Simulation summary

We ran HISS on H interstitial in amorphous In-Ga-Zn-O (In:Ga:Zn = 1:1:2) (mean over samples, Fermi level at the conduction band minimum, against ½H2) (remark: a learned potential made the glass; not checked against measurements) and found that its formation energy at the most stable site (charge +1) is -0.68 eV and its formation energy at the most stable site (charge -1, counting only the hydride at -1) is 0.19 eV. We ran r2SCAN on H interstitial in low-density amorphous InGaZnO4 (5.24 g/cm³) (168-atom model no. 5, EF = E_CBM, chemical potential from ½H2) (remark: a learned potential made the glass; not checked against measurements) and found that its formation energy at the most stable site (charge +1) is -1.07 eV, its formation energy at the most stable site (charge -1, counting only the hydride at -1) is 0.67 eV and its formation energy at the most stable site (charge -1, as a hydroxyl beside two trapped electrons) is 0.22 eV. We ran HSE06 (relaxed in HSE06) on H interstitial in amorphous In-Ga-Zn-O (In:Ga:Zn = 5:1:3) (168-atom model no. 4, EF = E_CBM, chemical potential from ½H2) (remark: a learned potential made the glass; not checked against measurements; includes a lasting rearrangement of the glass) and found that its formation energy at the most stable site (charge -1, as a hydroxyl beside two trapped electrons) is 0.35 eV. When H interstitial in amorphous In-Ga-Zn-O (In:Ga:Zn = 1:2:1) (171-atom model no. 8, EF = E_CBM, chemical potential from ½H2) is calculated with HSE06 (remark: a learned potential made the glass; not checked against measurements), the formation energy at the most stable site (charge +1) is -1.09 eV and the formation energy at the most stable site (charge -1, counting only the hydride at -1) is -0.16 eV. When a-In-Ga-O (In:Ga = 1:1) containing an H_i defect (mean over samples, Fermi level at the conduction band minimum, against ½H2) is calculated with HISS (remark: a learned potential made the glass; not checked against measurements), the formation energy at the most stable site (charge +1) is -0.89 eV and the formation energy at the most stable site (charge -1, counting only the hydride at -1) is 0.50 eV. When oxygen vacancy (V_O) in amorphous gallium zinc oxide with Ga:Zn = 1:1 (162-atom model no. 7, EF = E_CBM, chemical potential from ½O2) is calculated with HSE06 (remark: a learned potential made the glass; not checked against measurements), the formation energy at the most stable site (charge +2) is 3.28 eV and the formation energy at the most stable site (charge 0) is 3.04 eV. When a-In-Zn-O (In:Zn = 1:1) containing an H_i defect (mean over samples, Fermi level at the conduction band minimum, against ½H2) is calculated with DD-PBE0 (remark: a learned potential made the glass; not checked against measurements), the formation energy at the most stable site (charge +1) is -1.09 eV and the formation energy at the most stable site (charge -1, counting only the hydride at -1) is 0.56 eV. When oxygen vacancy (V_O) in amorphous indium zinc oxide with In:Zn = 1:3 (153-atom model no. 1, EF = E_CBM, chemical potential from ½O2) is calculated with HSE06 (relaxed in HSE06) (remark: a learned potential made the glass; not checked against measurements), the formation energy at the most stable site (charge +2) is 2.10 eV and the formation energy at the most stable site (charge 0) is 2.48 eV. We ran HISS on H interstitial in amorphous In-Ga-Zn-O (In:Ga:Zn = 2:1:1) (171-atom model no. 1, EF = E_CBM, chemical potential from ½H2) (remark: a learned potential made the glass; not checked against measurements) and found that its formation energy at the most stable site (charge +1) is -0.80 eV and its formation energy at the most stable site (charge -1, counting only the hydride at -1) is 0.19 eV. We ran DD-PBE0 on interstitial H in amorphous In-Ga oxide (In:Ga = 2:1) (180-atom sample no. 5, Fermi level at the conduction band minimum, against ½H2) (remark: a learned potential made the glass; not checked against measurements) and found that its formation energy at the most stable site (charge +1) is -0.88 eV and its formation energy at the most stable site (charge -1, counting only the hydride at -1) is 0.51 eV. When interstitial H in amorphous In-Ga-Zn oxide (In:Ga:Zn = 2:2:1) (168-atom sample no. 1, Fermi level at the conduction band minimum, against ½H2) is calculated with HSE06 (relaxed in HSE06) (remark: a learned potential made the glass; not checked against measurements; includes a lasting rearrangement of the glass), the formation energy at the most stable site (charge -1, as a hydroxyl beside two trapped electrons) is 0.48 eV. We ran r2SCAN on missing oxygen atom in amorphous In-Ga-Zn oxide with In, Ga and Zn in the atomic ratio 10:1:1 (177-atom model no. 5, EF = E_CBM, chemical potential from ½O2) (remark: a learned potential made the glass; not checked against measurements) and found that its formation energy at the most stable site (charge +2) is 1.04 eV. When V_O defect in amorphous In2O3 (180-atom model no. 4, EF = E_CBM, chemical potential from ½O2) is calculated with HISS (remark: a learned potential made the glass; not checked against measurements; corrected for the glass's own relaxation), the formation energy at the most stable site (charge 0) is 2.80 eV. We ran HSE06 on interstitial H in amorphous Ga2O3 (180-atom sample no. 6, Fermi level at the conduction band minimum, against ½H2) (remark: a learned potential made the glass; not checked against measurements; includes a lasting rearrangement of the glass) and found that its formation energy at the most stable site (charge -1, as a hydroxyl beside two trapped electrons) is -0.15 eV. We ran HISS on missing oxygen atom in amorphous In-Ga-Zn oxide with In, Ga and Zn in the atomic ratio 2:1:2 (161-atom model no. 4, EF = E_CBM, chemical potential from ½O2) (remark: a learned potential made the glass; not checked against measurements) and found that its formation energy at the most stable site (charge 0) is 2.42 eV. We ran DD-PBE0 on a-In-Ga-O (In:Ga = 1:5) containing an H_i defect (180-atom model no. 4, EF = E_CBM, chemical potential from ½H2) (remark: a learned potential made the glass; not checked against measurements; includes a lasting rearrangement of the glass) and found that its formation energy at the most stable site (charge -1, as a hydroxyl beside two trapped electrons) is -0.66 eV.